Compound	Case	Functional	Remark	Result
one Si atom replacing Hf in the TiN(111)/o-Hf0.5Zr0.5O2/TiN(111) structure with 5.6 added O per nm²	at interface 1, 2.0 Å from the electrode's outer plane, bonded to 7 O, 6.3×10¹³ per cm²	r²SCAN	one site in one model; the defect moves or rebonds away from this site; not checked against measurements	formation energy at the electrode Fermi level, referenced to Si and hcp Hf 2.88 eV
O vacancy in monoclinic HfO2(010) stack with TiN(001) electrodes and 3.7 extra O per nm²	in m-HfO2, 9.6 Å from the outermost atomic plane of the electrode at interface 1, coordinated by 4 Hf, 9.4×10¹³ cm⁻²	HSE06	one site in one model; includes a wider rearrangement of the stack; not checked against measurements	E_f(EF,electrode) relative to molecular O2 6.43 eV; energy to scavenge this O into the electrode by exchange with an inner N, which moves towards or into the interface (ΔE < 0 favourable) 7.46 eV; E_scav(O), this site → pre-existing V_N in the electrode (negative = exothermic) 2.63 eV; reaction energy for moving this site's oxygen atom to the nearer interface (negative = exothermic) 4.28 eV
F occupying one O lattice site in an orthorhombic-phase Hf0.5Zr0.5O2 stack with W(001) contacts on both sides	d = 2.2 Å from the electrode's outermost plane, interface 2, 1 W + 2 Zr coordination, 7.5×10¹³ cm^-2	HSE06	one site in one model; includes a wider rearrangement of the stack; not checked against measurements	formation energy at the metal gate Fermi level, chemical potentials from F2 and O2 molecules 0.16 eV